Calculated properties

r²SCAN gives a Si-for-Ti substitution in rhombohedral barium titanate [R3m] (remark: this charge state isn't settled) a nearest-neighbor Si-O distance (charge state +2) of 1.65 Å, a silicon displacement from the lattice site in the +2 charge state of 0.41 Å, a nearest-neighbor Si-O distance (charge state +1) of 1.74 Å and a silicon displacement from the lattice site in the +1 charge state of 0.25 Å.

r²SCAN gives Si on Zn's site in MgZnO2 [Pmc21] (an ordered alloy) a nearest-neighbor Si-O distance (charge state +2) of 1.66 Å and a silicon displacement from the lattice site in the +2 charge state of 0.01 Å.

DD-RSH-CAM predicts that a Si-for-La substitution in rhombohedral lanthanum aluminate has a nearest-neighbor Si-O distance (charge state +1) of 1.69 Å, a silicon displacement from the lattice site in the +1 charge state of 1.29 Å, a nearest-neighbor Si-O distance (charge state -1) of 1.80 Å and a silicon displacement from the lattice site in the -1 charge state of 0.81 Å.

HSE gives a Si-for-Mg substitution in normal spinel magnesium aluminate a nearest-neighbor Si-O distance (charge state +2) of 1.67 Å, a silicon displacement from the lattice site in the +2 charge state of 0.01 Å, a nearest-neighbor Si-O distance (charge state 0) of 1.76 Å and a silicon displacement from the lattice site in the 0 charge state of 0.92 Å.

HSE predicts that a Si-for-O substitution in beta-gallium oxide (Wyckoff letter i, multiplicity 4, bonded to 3 Ga, mean bond length 1.87 Å) has a nearest-neighbor Si-O distance (charge state +6) of 1.74 Å and a silicon displacement from the lattice site in the +6 charge state of 2.13 Å.